Simulation summary

- HCOOH adsorbed on the (0001) surface of Ru precovered with 1.9 chd per nm², 1.59 nm² cell, chd: 1,3-cyclohexadiene: RPBE//rev-vdW-DF2 (remark: the same calculation in rev-vdW-DF2 missed its lab check on clean surfaces; the clean surface's cell may differ in width) coverage-induced change in adsorption energy from the clean surface (positive if weaker) 0.26 eV
- In at the coincidence boundary between Mo (110) and Ru (0001), replacing one Mo atom 1.2 Å from the interface, one solute per 1.05 nm², 15:16 commensurate surface cells, twist angle 24.7°, in-plane strains of 3% and 0.9% in Ru: r2SCAN (remark: not checked against measurements; an idealized interface, with no sites tried inside the Ru) segregation energy relative to a substitutional site in bulk Mo (negative = favorable segregation) -0.46 eV
- W/o-HfO2/W stack in short circuit ((001)-oriented Pca2_1 film, (110)-oriented metal), 8 cation planes thick, bcc W strained to fit the film, abrupt single-domain model, polarization counted from cubic fluorite, with 1/2 O removed for each outermost cation at its top interface, at the bottom electrode: RPBE on r2SCAN+rVV10 geometries (remark: the same calculation in r2SCAN+rVV10 missed its lab check; includes any change in the interface's bonding) switching-induced shift of the electron injection barrier (P away from minus toward the electrode) -0.63 eV
- clean Rh(111), band of the symmetric Rh-Al stretch of Al bonded to two C and three Rh (mixed with the motion of the slab's own bonds; one mode per cell) at the reacting site before the step Cl* + AlMe2* → AlMe2Cl (earlier: AlMe2Cl monomer dissociates at its bond to Cl), simulation cell of 1.0 nm²: PBEsol average interatomic distance in the bonds that stretch 2.461 Å